Computed values

formula; system; method; remark; average energy of the spin-majority Ti d-derived level within the conduction band, referenced to the valence-band maximum [eV]; bottom of the majority-spin Ti d level in the conduction band, above the valence band edge [eV]; E_top − E_VBM of the majority-spin Ti d resonance in the conduction band [eV]; occupancy of the Ti d level in the conduction band, majority spin [%]; fraction on Ti of the Ti d level in the majority-spin conduction band [%]
C2/m β-Ga2O3 with 8.33% Ti-for-Ga substitution (3.2×10²¹ dopants per cm³); neutral dopants periodically arranged on sites with 6-fold oxygen coordination, undoped lattice constants from r2SCAN, SOC omitted; LAK on r2SCAN geometries; not checked against measurements; 4.85; 4.57; 5.16; 0.0; 83